Simulation summary

According to r²SCAN ΔSCF, an In atom (neighbours O at 2.05, 2.13, 2.16, 2.17 and 2.31 Å; nearest metal Ga at 3.10 Å; 2.26 Å from the defect) at an O vacancy (charge +2; the missing O was bonded to 2 In and 2 Ga; nearest metals In at 2.3 Å, Ga at 2.5 Å, In at 2.6 Å, Ga at 3.0 Å and Ga at 3.3 Å) in amorphous InGaZnO₄ with a low mass density of 5.53 g cm⁻³ (remark: not checked against measurements; a learned potential made the glass; without the cell's charged background, about 0.2 eV higher per unit of positive charge) has an In 3d binding energy relative to the average for indium in the defect-free film of 0.52 eV.